DFT results

At the rSCAN level, Cu3Au-type Pd₃Sn shows a calculated HOMO-LUMO energy gap ΔEHL of 0.000 eV.

At the MS1 level, Cl substituting for P in TaP (I41md) (1 in 18) shows a calculated HOMO-LUMO energy gap ΔEHL of 0.000 eV.

According to HSE06+D3(BJ), triclinic Sb₆Se₂Te₇ (P1) has a calculated HOMO-LUMO energy gap ΔEHL of 0.190 eV.

At the DSH level, a copper atom occupying a magnesium lattice site (Cu_Mg) in tetragonal MgCdS₂ (P4̄m2) (1 in every 8 substituted) shows a calculated HOMO-LUMO energy gap ΔEHL of 3.801 eV, a M_tot per cell of 1 μ_B and a maximum local spin moment of 0.879 μ_B.

According to EV93, a silicon atom occupying a nitrogen lattice site (Si_N) (site 3 of 6) in monoclinic ScAlN₂ (Pm) (1 in every 12 substituted) has a calculated HOMO-LUMO energy gap ΔEHL of 0.000 eV.

At the rVV10 level, trigonal W₂STe₃ (P3̄m1) shows a calculated HOMO-LUMO energy gap ΔEHL of 0.000 eV.

According to DFT (PBEsol), a bismuth atom occupying an arsenic lattice site (Bi_As) in Th3P4-type Th₃As₄ (doped with 6.25% bismuth) has a calculated HOMO-LUMO energy gap ΔEHL of 0.000 eV.

At the DD-RSH-CAM level, a barium atom occupying a rubidium lattice site (Ba_Rb) in tetragonal Rb₂KVOF₅ (I4mm) (1 in every 6 substituted) shows a calculated HOMO-LUMO energy gap ΔEHL of 0.000 eV, a M_tot per cell of 4 μ_B and a maximum local spin moment of 1.700 μ_B.

According to M11-L, a platinum atom occupying a zinc lattice site (Pt_Zn) (site 1 of 3) in 6H-ZnS (doped with 16.7% platinum) has a calculated HOMO-LUMO energy gap ΔEHL of 0.000 eV.

According to BEEF-vdW, an antimony atom occupying a selenium lattice site (Sb_Se) in orthorhombic SrAu₂SiSe₄ (I222) (doped with 25% antimony) has a calculated HOMO-LUMO energy gap ΔEHL of 0.000 eV.

At the DFT (PBEsol) level, an antimony atom occupying a selenium lattice site (Sb_Se) (site 7 of 7) in trigonal Cd₄Zn₄Se₇Te (P3m1) (doped with 4.76% antimony) shows a calculated HOMO-LUMO energy gap ΔEHL of 0.000 eV.

According to r2SCAN+rVV10, Bi substituting for Cu in a sheet of Cu2CrSe4 (1 in 8) has a calculated HOMO-LUMO energy gap ΔEHL of 0.000 eV.

According to DSH, neutral antisite cadmium on the magnesium sublattice (Cd_Mg) in orthorhombic MgCd₂SnO₄ (Amm2) (32-atom supercell) has a calculated HOMO-LUMO energy gap ΔEHL of 1.542 eV.

According to DD-RSH-CAM, a hafnium atom occupying an yttrium lattice site (Hf_Y) in orthorhombic YCuO₃ (Pnma) (1 in every 8 substituted) has a calculated HOMO-LUMO energy gap ΔEHL of 0.420 eV, a M_tot per cell of 1 μ_B and a maximum local spin moment of 0.676 μ_B.

At the HSE06 hybrid DFT level, a carbon atom occupying a nitrogen lattice site (C_N) (site 1 of 5) in monoclinic Ga₇AlN₅P₃ (Pm) (1 in every 10 substituted) shows a calculated HOMO-LUMO energy gap ΔEHL of 0.000 eV.

At the HSE06 hybrid DFT level, Zn substituting for Ga (site 6 of 6) in Ga6NP2As3 (Pm) (1 in 12) shows a calculated HOMO-LUMO energy gap ΔEHL of 0.000 eV.

According to HSE06 hybrid DFT, a neutral arsenic vacancy defect (v_As) (site 4 of 6) in monoclinic Ga₇PAs₆ (Cm) (28-atom supercell) has a calculated HOMO-LUMO energy gap ΔEHL of 0.000 eV.

At the DFT-LDA level, a ruthenium atom occupying a germanium lattice site (Ru_Ge) in orthorhombic MgGeN₂ (1 in every 8 substituted) shows a calculated HOMO-LUMO energy gap ΔEHL of 0.660 eV.

According to DFT (PBEsol), lithium on a lattice site (Li_Si) (site 2 of 3) in open-framework Si (Si24) (1 in every 36 substituted) has a calculated HOMO-LUMO energy gap ΔEHL of 0.000 eV.

According to HSE06+D3(BJ), a neutral molybdenum vacancy defect (v_Mo) (next to 6 S) in trigonal Mo₃S₃Se₂Te (P3m1) (36-atom supercell) has a calculated HOMO-LUMO energy gap ΔEHL of 0.092 eV, a M_tot per cell of 2 μ_B and a maximum local spin moment of 0.220 μ_B.

At the DFT-LDA level, a chlorine atom occupying a selenium lattice site (Cl_Se) (next to 2 Mo and 1 Sn) in a sheet of SnMoSe₄ (1 in every 24 substituted) shows a calculated HOMO-LUMO energy gap ΔEHL of 0.000 eV.

At the r2SCAN+D3(BJ) level, triclinic In₂AsSb (P1) shows a calculated HOMO-LUMO energy gap ΔEHL of 0.000 eV.

At the TPSSh level, Si substituting for P (next to 2 Al and 2 B) in GaAl3B2P6 (C2) (1 in 18) shows a calculated HOMO-LUMO energy gap ΔEHL of 0.430 eV, a M_tot per cell of 0.999 μ_B and a maximum local spin moment of 0.162 μ_B.

At the HSE06 hybrid DFT level, Mg substituting for Mn (site 1 of 2) in BiInMn2O6 (R3) (1 in 8) shows a calculated HOMO-LUMO energy gap ΔEHL of 0.000 eV, a M_tot per cell of 27 μ_B and a maximum local spin moment of 4.350 μ_B.

At the rev-vdW-DF2 level, a bromine atom occupying a selenium lattice site (Br_Se) in rock salt SnSe (1 in every 16 substituted) shows a calculated HOMO-LUMO energy gap ΔEHL of 0.000 eV.

At the HSE06 hybrid DFT level, a cobalt atom occupying a palladium lattice site (Co_Pd) in pyrite-type PdN₂ (1 in every 16 substituted) shows a calculated HOMO-LUMO energy gap ΔEHL of 0.000 eV.

According to DFT-LDA, a neutral arsenic vacancy defect (v_As) (site 2 of 2) in monoclinic In₃PAsSb (Pm) (24-atom supercell) has a calculated HOMO-LUMO energy gap ΔEHL of 0.000 eV.

At the r2SCAN0 level, the neutral lithium self-interstitial (Liᵢ) in monoclinic Li₃SbNi₂O₆ (C2/m) (36-atom supercell) shows a calculated HOMO-LUMO energy gap ΔEHL of 1.800 eV, a M_tot per cell of 11 μ_B and a maximum local spin moment of 1.768 μ_B.

According to DFT-LDA, monoclinic In₆NP₃As₂ (Cm) has a calculated HOMO-LUMO energy gap ΔEHL of 0.000 eV.

According to HSE06 hybrid DFT, a neutral As-on-Na antisite in KNa2AsS4 (I-42m) (32-atom cell) has a calculated HOMO-LUMO energy gap ΔEHL of 1.489 eV.

According to BEEF-vdW, Se substituting for Hg in Cu2HgSnTe4 (I-42m) (1 in 4) has a calculated HOMO-LUMO energy gap ΔEHL of 0.000 eV.

According to r2SCAN meta-GGA, a vanadium atom occupying a lead lattice site in rutile PbO₂ (1 in every 8 substituted) has a calculated HOMO-LUMO energy gap ΔEHL of 0.000 eV.